With GGA-PBEsol, we obtain for the (100) facet of U₂Ni₂In (P4/mbm) (d_slab = 11.2 Å) (remark: doubtful) a surface energy of 1.75 J/m2. With SevenNet-0 (machine-learned potential), we obtain for the (100) facet of ZrNbGa (I4/mmm) (d_slab = 9.6 Å) a surface energy of 1.87 J/m2. Calculations on the (110) facet of Ca₄YSe₅ (I4/mmm) (d_slab = 11.6 Å) with GGA-PBEsol yield a surface energy of 0.46 J/m2. With HSE06, we obtain for the (110) facet of W₄Mo₃ (C2/m) (d_slab = 4.3 Å) (remark: doubtful: it includes the strain energy of another functional's geometry) a surface energy of 3.65 J/m2. Calculations on the (111) facet of Li₂PtH₆ (lithium hexahydridoplatinate(IV)) (Fm3̄m) (d_slab = 7.6 Å) with r²SCAN yield a surface energy of 0.18 J/m2. Calculations on the (010) surface of USi (Pnma) (5.2 Å film) with r²SCAN (remark: doubtful: it includes the strain energy of another functional's geometry) yield a surface energy of 1.09 J/m2. With HSE06, we obtain for the (100) facet of IrAl₃ (P4₂/mnm) (d_slab = 6.5 Å) (remark: doubtful: it includes the strain energy of another functional's geometry) a surface energy of 2.06 J/m2. With BEEF-vdW, we obtain for the (100) surface of Ti4Co (I4/m) (10.5 Å film) (remark: doubtful: it includes the strain energy of another functional's geometry) a surface energy of 2.15 J/m2. Calculations on the (101̄0) facet of NbMo₂ (P3̄m1) (d_slab = 11.6 Å) with r²SCAN yield a surface energy of 3.02 J/m2. Calculations on the (110) facet of Y₃AlN (Cmcm) (d_slab = 13.6 Å) with r2SCAN+SOC (remark: doubtful: it includes the strain energy of another functional's geometry) yield a surface energy of 1.16 J/m2. With SevenNet-l3i5 (machine-learned potential), we obtain for the (112̄0) facet of Cs₃Rb₂CuSb₂ (R3̄m) (d_slab = 12.5 Å) a surface energy of 0.06 J/m2. With GGA-PBEsol, we obtain for the (100) facet of PtAu (Cmmm) (d_slab = 5.6 Å) a surface energy of 2.10 J/m2. With HISS, we obtain for the (101) facet of V₅S₄ (I4/m) (d_slab = 11.8 Å) (remark: doubtful: it includes the strain energy of another functional's geometry) a surface energy of 1.60 J/m2. With HSE03, we obtain for the (001) facet of ZrTaSi (I4/mmm) (d_slab = 7.3 Å) (remark: doubtful: it includes the strain energy of another functional's geometry) a surface energy of 1.84 J/m2. Calculations on the (0001) facet of Ba₆Sr₈Ca (R3̄) (d_slab = 8.5 Å) with r²SCAN yield a surface energy of 0.39 J/m2. With GGA-PBEsol, we obtain for the (101) facet of MnCo₅ (P4/mmm) (d_slab = 11.9 Å) (remark: doubtful) a surface energy of 3.04 J/m2.